DFT results

At the DFT (PBEsol) level, the tetragonal Ag₂NiSn (1 0 0) surface (P4/nmm, No. 129) (8.3 Å thick) (remark: doubtful) shows a DOS within ~0.2 eV of E_F of 0.378 states/eV per atom. At the PBE+D3(BJ) level, an ultrathin sheet of rhombohedral ordered InSe₀.₅S₀.₅ (R3m, No. 160) (2 layers thick) (remark: doubtful) shows an electron affinity of 4.84 eV.